Computed values

compound  system  method  remark  initial-state O 1s binding-energy shift caused by the defect (one atom 3.3 Å from the defect's centre, the higher in value of 2 sorts there) [eV]  initial-state O 1s binding-energy shift caused by the defect (mean over 2 atoms 3.4 Å from the defect's centre) [eV]  initial-state O 1s binding-energy shift caused by the defect (one atom 3.6 Å from the defect's centre) [eV]  initial-state Si 2p binding-energy shift caused by the defect (mean over 2 atoms 3.7 Å from the defect's centre) [eV]  initial-state O 1s binding-energy shift caused by the defect (one atom 3.8 Å from the defect's centre) [eV]  initial-state O 1s binding-energy shift caused by the defect (one atom 4.0 Å from the defect's centre) [eV]
Si(001)–SiO2 interface  Si dangling bond (backed by three Si, a model of the Pb1 centre) with added SH (charge 0; 0.4 Å into the amorphous SiO2 from the interface; nearest its centre are S at 0.8 Å, H at 1.2 Å and Si at 1.6 Å) in a stack  PBEsol on HSE06 geometries  atoms' shifts narrowly missed their lab check; one small model of the interface  0.15  -0.07  0.03  0.06  0.05  -0.03